First-principles data

Formula	Case	Theory	Remark	ΔE‡ relative to the separated reactants [eV]	Activation energy from the adsorbed state [eV]
amorphous HfO₂ with 6.7 OH/nm²	reaction HfCl4 → HfCl4* (between the inhibitors) at a full inhibitor layer of pinacolborane (bound by HBpin + H* → BC6H12O2* + H2; 3.3 per nm²), less one molecule per cell,, 1.19 nm² supercell	ωB97M-V//r²SCAN+rVV10	not checked against measurements; one patch of a glass that a learned potential made; the top may be a constrained point on the way into the layer	-0.78	-0.12